Formula; Space group; Case; Theory; Remark; Result
RuCoSi; P-62m; Ni substituting for Ru, 11.1% Ni; DFT-PBEsol; doubtful; net magnetic moment of the simulation cell (spin only) 11.51 μB
AlGa3N4; P3m1; neutral missing Al atom, 32-atom cell; DFT-r2SCAN; -; "net magnetic moment of the simulation cell (spin only) 3 μB; highest spin magnetic moment among all atomic sites 0.601 μB"
Sc2InAlO6; R3; neutral missing In atom, 40-atom cell; DFT (LDA); -; "net magnetic moment of the simulation cell (spin only) 2.998 μB; highest spin magnetic moment among all atomic sites 0.450 μB"
In3Ga5N8; P3m1; neutral missing Ga atom (site 1 of 5), 48-atom cell; DFT-PBEsol; doubtful: the moment doesn't fit the electron count, so bands are partly filled on this k-mesh; "net magnetic moment of the simulation cell (spin only) 2.788 μB; highest spin magnetic moment among all atomic sites 0.441 μB"
MoWSSe3; P3m1; neutral S-on-W antisite, 24-atom cell; PBE+D3(BJ); doubtful: the moment doesn't fit the electron count, so bands are partly filled on this k-mesh; "net magnetic moment of the simulation cell (spin only) 0.818 μB; highest spin magnetic moment among all atomic sites 0.092 μB"
Ge2SiN4; R3m; Al atom occupying a Ge lattice site (4-fold site), 1 in 8; DFT-PBEsol; doubtful: the moment doesn't fit the electron count, so bands are partly filled on this k-mesh; "net magnetic moment of the simulation cell (spin only) 0.861 μB; highest spin magnetic moment among all atomic sites 0.076 μB"
Sn2GeSiO8; P2; neutral Sn vacancy (site 1 of 2), 48-atom cell; RPBE; -; "net magnetic moment of the simulation cell (spin only) 4 μB; highest spin magnetic moment among all atomic sites 0.655 μB"
low cristobalite (SiO2); -; neutral Cu at an interstitial site, 24-atom cell; PBE+U; -; "net magnetic moment of the simulation cell (spin only) 0.926 μB; highest spin magnetic moment among all atomic sites 0.214 μB"
HfZrTiGeO8; I-4; neutral F interstitial, 24-atom cell; DFT-r2SCAN; -; "net magnetic moment of the simulation cell (spin only) 1 μB; highest spin magnetic moment among all atomic sites 0.234 μB"
Na14Mn2O9; P-3; As atom occupying an O lattice site (site 3 of 3), 1 in 9; AM05+U; -; "net magnetic moment of the simulation cell (spin only) 9 μB; highest spin magnetic moment among all atomic sites 4.271 μB"
InGaZnO4; R3m; Hg atom occupying a Ga lattice site, 1 in 4; DFT-PBE; -; "net magnetic moment of the simulation cell (spin only) 0.969 μB; highest spin magnetic moment among all atomic sites 0.259 μB"
TaVO5; Pmm2; N atom occupying an O lattice site (site 3 of 6), 10% N; DFT-PBE; -; "net magnetic moment of the simulation cell (spin only) 0.905 μB; highest spin magnetic moment among all atomic sites 0.439 μB"